Computed values

We ran RPBE on rescaled rev-vdW-DF2 geometries on inward diffusion of N at the Si-terminated C49-TiSi2(021) surface (axes a < c < b, the most weakly bound atom of an adsorbed layer of 9.8 N atoms/nm² (8 per cell), with the others left on the surface, from its most stable site on the surface to that up to 2.37 Å deep) (remark: not checked against measurements; the real surface would probably be partly covered by its own adatoms; the layer reconstructs the surface, and other reconstructions may be lower; metastable, as a structure with one of the layer's atoms under the surface lies lower; a lower route may have been missed; the highest saddle may be that of a move along the surface; not the effective barrier, as the route passes a lower minimum that would trap the atom) and found that its ETS − EIS without zero-point energy is 0.48 eV.